r²SCAN+U+rVV10 gives monoclinic Br4F2K2W (C2/m) an energy above hull of 11 meV/atom and a density of 4.32 g/cm³.
r²SCAN gives hexagonal MoNi3Pt3 (P6_3/m) a mean Bader charge (Mo) of 1.02 e, a mean Bader charge (Ni) of 0.06 e and a mean Bader charge (Pt) of -0.40 e.
r²SCAN predicts that tetragonal Cu4Si3Sr2Zn (P-4m2) has an absorption of a small sphere in water (400 to 700 nm) of 28 μm²/μm³ and an absorption of a small sphere in water (700 to 1350 nm) of 5.8 μm²/μm³.
r²SCAN predicts that monoclinic AuErO3 (P2_1/m) (remark: 4f levels left out) has an energy above hull of 0.0 meV/atom, a density of 11.03 g/cm³ and a formation energy with spin-orbit coupling of -2.121 eV/atom.
r²SCAN gives tetragonal HoSiTi (P4/nmm) a nearest neighbours (Ti–Si) of 2.70 Å and a nearest neighbours (Ho–Si) of 2.95 Å.
r²SCAN + spin-orbit coupling predicts that monoclinic AsBiIr (P2_1/c) has a valence spin splitting of 0.00 meV, a valence spin splitting coefficient α of 0.00 eV Å, a conduction spin splitting of 0.00 meV and a conduction spin splitting coefficient α of 0.00 eV Å.
r²SCAN gives tetragonal CoCuGa2Rh4 (P4/mmm) a resistivity times mean free path along worst axis of 17.9 ×10⁻¹⁶ Ω m² and a spin polarisation of current of 53 %.
r²SCAN predicts that antiperovskite CCo3Mg has a reflectance (450 nm) of 54 %, a reflectance (550 nm) of 52 %, a reflectance (633 nm) of 57 % and a reflectance (650 nm) of 57 %.
r²SCAN+rVV10 predicts that Sr2LaSnSe5 (Cmc21) has a states at the Fermi level of 0.23 per eV per atom.
r²SCAN+rVV10 gives rhombohedral Br12NY7 (R-3) a mean Bader charge (Y) of 1.68 e, a mean Bader charge (N) of -2.39 e and a mean Bader charge (Br) of -0.78 e.
r²SCAN predicts that orthorhombic In3Ni5RhSn3 (Pmm2) has a field gradient Vzz (Rh) of -5.25 ×10²¹ V/m² and a field gradient's asymmetry (Rh) of 0.27.
r²SCAN+rVV10 predicts that monoclinic LaLi3Te6Y2 (C2/m) has an energy above hull of 14 meV/atom, a cohesive energy of 4.28 eV/atom, a density of 5.19 g/cm³ and a formation energy with spin-orbit coupling of -1.540 eV/atom.
r²SCAN predicts that LaNi2Ga2 (P4/nmm) has a plasma frequency of 4.02 eV, a rms Fermi velocity of 4.07 ×10⁵ m/s, a resistivity times mean free path of 13.0 ×10⁻¹⁶ Ω m², a lowest plasma frequency of 2.66 eV, a highest plasma frequency of 4.55 eV and a resistivity times mean free path along best axis of 10.3 ×10⁻¹⁶ Ω m².
r²SCAN gives orthorhombic Pt5RhV2 (Pbam) a volume of 14.6 Å³/atom.
r²SCAN predicts that tetragonal Ca2Pd5Sn (I4mm) has an interband ε2 (0.5 eV) of 45, an interband ε2 (0.75 eV) of 65, an interband ε2 (1 eV) of 45, an interband ε2 (1.25 eV) of 28, an interband ε2 (1.5 eV) of 30 and an interband ε2 (2 eV) of 16.
r²SCAN+U gives monoclinic Cl7K3U (Cm) a volume of 31.7 Å³/atom.
r²SCAN+rVV10 gives monoclinic Ac2K3PuSe6 (C2/m) a magnetisation of 0.15 T.
GW (G0W0@r²SCAN) predicts that GaVO4 (C2/m) has a computed band gap of 4.00 eV.
r²SCAN gives δ-Cu7In3 an interband ε2 (0.5 eV) of 114, an interband ε2 (0.75 eV) of 76, an interband ε2 (1 eV) of 41, an interband ε2 (1.25 eV) of 26, an interband ε2 (1.5 eV) of 25 and an interband ε2 (2 eV) of 25.
r²SCAN gives Sc3VRu4 (P4/mmm) a field gradient Vzz (V) of -0.42 ×10²¹ V/m², a field gradient's asymmetry (V) of 0.00, a quadrupole coupling size (V) of 0.533 MHz and a highest NQR line (V) of 0.114 MHz.
r²SCAN+rVV10 gives orthorhombic AsBa2InS5 (Cmc2_1) a computed band gap of 1.53 eV.
r²SCAN+rVV10 gives tetragonal ClHfI5Tl2 (I4mm) a field gradient Vzz (Cl) of 3.95 ×10²¹ V/m², a field gradient's asymmetry (Cl) of 0.00, a quadrupole coupling size (Cl) of 7.80 MHz and a highest NQR line (Cl) of 3.90 MHz.
r²SCAN+rVV10 gives orthorhombic GaPS2Se2 (P222) a mean Bader basin volume (Ga) of 13.4 Å³, a mean Bader basin volume (P) of 12.9 Å³, a mean Bader basin volume (Se) of 34.7 Å³ and a mean Bader basin volume (S) of 31.9 Å³.
r²SCAN gives triclinic IrO6Sr3 (P1) a bulk over shear modulus of 2.32, a longitudinal sound speed of 5.00 km/s, a transverse sound speed of 2.61 km/s, a mean sound speed of 2.92 km/s, a Debye temperature of 359 K and a minimum lattice thermal conductivity of 0.97 W/(m K).